First-principles data

Formula, Case, Functional, Remark, Result
germanium, "substitutional sulfur (S_{Ge}), charge-state-specific ground-state geometry", HSE06, -, "relaxation volume (charge 0) 2.3 Å³; slope of the formation energy with tensile biaxial strain in the (001) plane (charge 0) -14 meV/%; slope of the formation energy with tensile strain under uniaxial stress along [110] (charge 0, minimum over orientations) -49 meV/%; slope of the formation energy with tensile strain under uniaxial stress along [110] (charge 0, maximum over orientations) 36 meV/%"
reaction Mo(CH2CHCH2)Cp(CO)2* → Mo(cyclo[CCHCHCHCH])(CH2CHCH2)(CO)2* + H* on Mo(321) precovered with 10.8 O per nm², cell cross-section 1.67 nm^2, harmonic transition-state theory on rev-vdW-DF2, "this method missed its lab check on clean surfaces' barriers; the barrier may be far too high, as the path may not begin at the reactant's lowest pose; any barrier to entering the layer is left out; may be too fast, as any rise to the separated fragments isn't counted", "log10 of the reaction probability per collision from the gas (300 °C, if the layer doesn't block it) -7.1"
suspended 5-cation-layer-thick membrane cut parallel to the (011) plane of polar orthorhombic HfO2 (Pmn2_1), "indexed on a 3.4 × 5.1 × 3.8 Å cell, with 2 × (O replaced by 2 F) on each face per 43 Å² cell, faces named by its polarization as cut", r2SCAN+rVV10, "not checked against measurements; the film left that phase as it relaxed, and what it became depends on the search", change from the bulk in the spacing between cation layers 1 and 2 (counted from the polarization's positive face) 1.4 %; change from the bulk in the spacing between cation layers 2 and 3 (counted from the polarization's positive face) 2.5 %; change from the bulk in the spacing between cation layers 3 and 4 (counted from the polarization's positive face) 2.5 %; change from the bulk in the spacing between cation layers 4 and 5 (counted from the polarization's positive face) 1.4 %
Ti diffusion along the (21-31) twin boundary in hcp Ru, -, r2SCAN, this method missed its lab check, energy of the substitutional Ti above the most stable state of Ti there 0.00 eV; energy of the pair of substitutional Ti and a vacancy on Ru sites above the most stable state of Ti there 0.99 eV; energy of the Ti interstitial or interstitialcy above the most stable state of Ti there 1.46 eV
In-Zn-O in the amorphous phase (In:Zn at. ratio 1:1), "O atom (bonded to 2 In and 2 Zn; 3.09 Å from the defect) at an O vacancy holding one H (charge -1; as H on metal; the missing O was bonded to 1 In and 2 Zn; nearest metals Zn at 1.7 Å, Zn at 1.9 Å, In at 2.1 Å, Zn at 3.3 Å and Zn at 3.5 Å)", r2SCAN, "not checked against measurements; a learned potential made the glass; it may ionize in a larger cell; metals trap two of the electrons, and in HSE06 such forms are almost never as stable as charge +1; without the cell's charged background, about 0.2 eV higher per unit of positive charge; with the core hole its sign may differ", initial-state O 1s binding-energy shift (relative to its element's mean in the defect-free film) 0.04 eV; initial-state O 1s binding-energy shift (relative to the same atom without the defect) -0.16 eV
amorphous SiO2 between TaN(001) electrodes with 4.0 more O per nm², added O atom (bonded to 4 Ta at 2.04 to 2.10 Å; 3.3 Å into the electrode from the electrode's outer plane) at interstitial O (3.3 Å into the electrode from the electrode's outer plane) in a stack, PBEsol ΔSCF on r2SCAN geometries, atoms' shifts narrowly missed their lab check; one small model of the interface; includes a wider rearrangement of the stack, "core-level O 1s binding energy (from the Fermi level, calibrated to one measured line) 531.47 eV"
underdense amorphous InGaZnO4 of density 5.24 g/cm³, "In atom (bonded to 6 O; 2.83 Å from the defect) at interstitial H (charge +1; as a hydroxyl; nearest metals Ga at 2.4 Å, Ga at 2.6 Å, In at 2.8 Å, In at 3.1 Å and Zn at 3.3 Å)", LAK on r2SCAN geometries, "such values missed their lab check, which had only other elements; a learned potential made the glass; includes a lasting rearrangement of the glass", quadrupole coupling C_Q of ¹¹⁵In 265 MHz
Si interstitial near the SiO2/Si3N4 interface, "1.8 Å into the amorphous SiO2 from interface 1, bonded to 1 N + 2 O + 1 Si at charge +2, bonded to 2 O + 2 Si at charge 0", TASK, one site in one model; a metastable level in HSE06; includes a wider rearrangement of the stack; the defect moves or rebonds away from this site; the same calculation in HSE06 missed its lab check, transition level above valence band of amorphous Si3N4 (+1/0) 0.40 eV